{"formula": "dissociative ionization of gaseous AsH2(NCO) by electron impact to give AsH2 + NCO⁺ + 2 e⁻", "xc": "ωB97M-V//ωB97X-D3(BJ)", "remark": "not checked against measurements", "reaction threshold energy from thermochemistry at 0 K [eV]": 14.81}
{"formula": "EI fragmentation of gaseous Co(O2CH) to Co⁺ (Co(O2CH) + e⁻ → Co⁺ + O2CH + 2e⁻)", "xc": "PBE0-D3(BJ)//ωB97X-D3(BJ)", "remark": "not checked against measurements", "reaction threshold energy from thermochemistry at 0 K [eV]": 11.36}
{"formula": "PtI⁻ + I dissociation channel of electron attachment to an isolated PtI2 molecule", "xc": "ωB97M-V//ωB97X-D3(BJ)", "remark": "not checked against measurements", "reaction threshold energy from thermochemistry at 0 K [eV]": 0.08}
{"formula": "gas-phase dissociative electron attachment e⁻ + FeMe → Fe⁻ + CH3", "xc": "PBE0-D3(BJ)//ωB97X-D3(BJ)", "remark": "not checked against measurements", "reaction threshold energy from thermochemistry at 0 K [eV]": 1.70}
{"formula": "the gas-phase dissociative ionization e⁻ + Sb(SiH3)2 → Sb(SiH3) + SiH3⁺ + 2 e⁻", "xc": "CCSD(T)//ωB97X-D3(BJ)", "remark": "not checked against measurements", "reaction threshold energy from thermochemistry at 0 K [eV]": 10.37}
{"formula": "the gas-phase dissociative ionization e⁻ + CuF2 → CuF + F⁺ + 2 e⁻", "xc": "CCSD(T)//ωB97X-D3(BJ)", "remark": "not checked against measurements", "reaction threshold energy from thermochemistry at 0 K [eV]": 21.11}
{"formula": "the gas-phase dissociative electron attachment e⁻ + CF2=CH → CF2C + H⁻", "case": "parent molecule: 2,2-difluorovinyl radical", "xc": "ωB97M-V//ωB97X-D3(BJ)", "remark": "not checked against measurements", "reaction threshold energy from thermochemistry at 0 K [eV]": 3.51}
{"formula": "gas-phase ion-pair formation e⁻ + TMDSO → CH3SiHOSiH(CH3)2⁺ (rearranged) + CH3⁻ + e⁻", "case": "parent molecule: 1,1,3,3-tetramethyldisiloxane", "xc": "ωB97M-V//ωB97X-D3(BJ)", "remark": "not checked against measurements", "reaction threshold energy from thermochemistry at 0 K [eV]": 10.02}
{"formula": "the gas-phase dissociative electron attachment e⁻ + InHI → InH + I⁻", "xc": "PBE0-D3(BJ)//ωB97X-D3(BJ)", "remark": "not checked against measurements", "reaction threshold energy from thermochemistry at 0 K [eV]": -1.23}
{"formula": "reaction Ni(CO)4(g) + e⁻ → Ni(CO)3⁺(g) + CO(g) + 2e⁻", "xc": "r2SCAN-D4//ωB97X-D3(BJ)", "remark": "not checked against measurements; the double hybrid and the other functionals disagree", "reaction threshold energy from thermochemistry at 0 K [eV]": 10.04}
{"formula": "gas-phase ion-pair formation e⁻ + InH3(SMe2) → InH3⁻ + Me2S⁺ + e⁻", "xc": "ωB97M-V//ωB97X-D3(BJ)", "remark": "not checked against measurements", "reaction threshold energy from thermochemistry at 0 K [eV]": 8.70}
{"formula": "gas-phase dissociative attachment (e + InCl2(PH3) → PH3 + InCl2⁻)", "xc": "CCSD(T)//ωB97X-D3(BJ)", "remark": "not checked against measurements", "reaction threshold energy from thermochemistry at 0 K [eV]": -2.93}
{"formula": "the gas-phase ion-pair formation e⁻ + Ru(CO)3(NMe3) → Ru(CO)2(NMe3)⁻ + CO⁺ + e⁻", "xc": "B2GP-PLYP-D3(BJ)//ωB97X-D3(BJ)", "remark": "not checked against measurements", "reaction threshold energy from thermochemistry at 0 K [eV]": 15.02}
{"formula": "MoF3⁺ formation from gas-phase MoHF3 (e⁻ + MoHF3 → MoF3⁺ + H + 2e⁻)", "xc": "B2GP-PLYP-D3(BJ)//ωB97X-D3(BJ)", "remark": "not checked against measurements", "reaction threshold energy from thermochemistry at 0 K [eV]": 11.88}
{"formula": "Sn(OH)3⁺ formation from gas-phase SnH(OH)3 (e⁻ + SnH(OH)3 → Sn(OH)3⁺ + H + 2e⁻)", "xc": "r2SCAN-D4//ωB97X-D3(BJ)", "remark": "not checked against measurements", "reaction threshold energy from thermochemistry at 0 K [eV]": 11.01}
{"formula": "the gas-phase ion-pair formation e⁻ + AlCl2(NH2) → AlCl2⁺ + NH2⁻ + e⁻", "xc": "PBE0-D3(BJ)//ωB97X-D3(BJ)", "remark": "not checked against measurements", "reaction threshold energy from thermochemistry at 0 K [eV]": 11.77}
{"formula": "dissociative (e,2e) reaction of gas-phase GeHBr2 leading to neutral GeHBr and the Br⁺ ion", "xc": "PBE0-D3(BJ)//ωB97X-D3(BJ)", "remark": "not checked against measurements", "reaction threshold energy from thermochemistry at 0 K [eV]": 13.91}
{"formula": "gas-phase dissociative ionization e⁻ + GeMe2(vinyl) → GeMe(vinyl) + CH3⁺ + 2 e⁻", "xc": "ωB97M-V//ωB97X-D3(BJ)", "remark": "not checked against measurements", "reaction threshold energy from thermochemistry at 0 K [eV]": 11.68}
{"formula": "the gas-phase dissociative ionization e⁻ + CFCl → CCl⁺ + F + 2 e⁻", "xc": "PBE0-D3(BJ)//ωB97X-D3(BJ)", "reaction threshold energy from thermochemistry at 0 K [eV]": 13.97}
{"formula": "gas-phase dissociative ionization e⁻ + TiCp(OMe) → TiCp + OCH3⁺ (rearranged) + 2 e⁻", "xc": "r2SCAN-D4//ωB97X-D3(BJ)", "remark": "not checked against measurements; a ground state's spin is unsure", "reaction threshold energy from thermochemistry at 0 K [eV]": 12.36}
{"formula": "SOBr⁺ formation from gas-phase SO2Br (e⁻ + SO2Br → SOBr⁺ + O + 2e⁻)", "xc": "PBE0-D3(BJ)//ωB97X-D3(BJ)", "remark": "not checked against measurements", "reaction threshold energy from thermochemistry at 0 K [eV]": 13.20}
{"formula": "the gas-phase dissociative ionization e⁻ + AlCl2(Me-amd) → AlCl(Me-amd)⁺ + Cl + 2 e⁻", "case": "Me-amd: N,N'-dimethylacetamidinato", "xc": "ωB97M-V//ωB97X-D3(BJ)", "remark": "not checked against measurements", "reaction threshold energy from thermochemistry at 0 K [eV]": 10.85}
{"formula": "dissociative (e,2e) ionization of gas-phase Ga(SiH3) to SiH3⁺ and neutral Ga", "xc": "r2SCAN-D4//ωB97X-D3(BJ)", "remark": "not checked against measurements", "reaction threshold energy from thermochemistry at 0 K [eV]": 10.47}
{"formula": "TiCl2(OH)⁻ + Cl dissociation channel of electron attachment to an isolated TiCl3(OH) molecule", "xc": "PBE0-D3(BJ)//ωB97X-D3(BJ)", "remark": "not checked against measurements; a structure keeps a stray imaginary mode", "reaction threshold energy from thermochemistry at 0 K [eV]": 2.52}
{"formula": "the gas-phase dissociative ionization e⁻ + ZnCl(OiPr) → ZnCl + OiPr⁺ (rearranged) + 2 e⁻", "xc": "r2SCAN-D4//ωB97X-D3(BJ)", "remark": "not checked against measurements", "reaction threshold energy from thermochemistry at 0 K [eV]": 9.13}
{"formula": "the gas-phase dissociative ionization e⁻ + Hf(SiH3)Cl3 → Hf(SiH3)Cl2⁺ + Cl + 2 e⁻", "xc": "ωB97M-V//ωB97X-D3(BJ)", "remark": "not checked against measurements", "reaction threshold energy from thermochemistry at 0 K [eV]": 12.76}
{"formula": "gas-phase dissociative electron attachment e⁻ + Hf(CH2tBu)Cl3 → Hf(CH2tBu)Cl2⁻ + Cl", "xc": "PBE0-D3(BJ)//ωB97X-D3(BJ)", "remark": "not checked against measurements", "reaction threshold energy from thermochemistry at 0 K [eV]": 4.42}
{"formula": "gas-phase dissociative electron attachment e⁻ + 1,2,4,5-C6H2F4 → C6HF4 (SMILES Fc1[c]c(F)c(F)cc1F) + H⁻", "case": "parent molecule: 1,2,4,5-tetrafluorobenzene", "xc": "PBE0-D3(BJ)//ωB97X-D3(BJ)", "remark": "not checked against measurements", "reaction threshold energy from thermochemistry at 0 K [eV]": 4.31}
{"formula": "the gas-phase dissociative electron attachment e⁻ + IrH(PF3)4 → IrH(PF3)3 + PF3⁻", "xc": "B2GP-PLYP-D3(BJ)//ωB97X-D3(BJ)", "remark": "not checked against measurements", "reaction threshold energy from thermochemistry at 0 K [eV]": 2.29}
{"formula": "gas-phase dissociative electron attachment e⁻ + Cu(OMe) → Cu⁻ + OCH3", "xc": "PBE0-D3(BJ)//ωB97X-D3(BJ)", "remark": "not checked against measurements", "reaction threshold energy from thermochemistry at 0 K [eV]": 1.14}
{"formula": "the gas-phase ion-pair formation e⁻ + InCl3(CO) → InCl2(CO)⁺ + Cl⁻ + e⁻", "xc": "CCSD(T)//ωB97X-D3(BJ)", "remark": "not checked against measurements", "reaction threshold energy from thermochemistry at 0 K [eV]": 7.94}
{"formula": "electron-impact ion-pair formation from gas-phase GeBr2I giving GeBrI⁺ and Br⁻", "xc": "PBE0-D3(BJ)//ωB97X-D3(BJ)", "remark": "not checked against measurements", "reaction threshold energy from thermochemistry at 0 K [eV]": 7.60}